Calculated properties

- Ru(0001), with a quarter layer of O in hcp hollows (2×2), Br atom (in Br3Ti; bonded to Ti) of reacted TiBr4 (split into Br3Ti (on O and Ru) and Br (on Ru)), coverage 0.99 per nm²: r2SCAN+rVV10 (remark: other products may be lower) bond length Br-Ti 2.39 Å, height above the adsorbate-free surface's top heavy atom 3.6 Å